DFT results

Formula	Space group	experiment	Method	Theoretical least direct gap [eV]
PbCO3	R3m	PbCO3 (Pnma): band gap = 4.4 eV	HSE06	4.85